Calculated properties

Compound & Symmetry & Functional & Permittivity at 633 nm (ε1) & Permittivity at 633 nm (ε2) \\
\hline
Y5Sb4Se & I4/mmm, no. 139 & r2SCAN+rVV10 & 9.2 & 11 \\
AgAuIn2 & Amm2, no. 38 & DFT-r2SCAN & -27 & 22 \\
LaAl6 & P4/nbm, no. 125 & DFT-r2SCAN & -1.8 & 34 \\
Hf2In3 & Fdd2, no. 43 & DFT-r2SCAN & 1.8 & 24 \\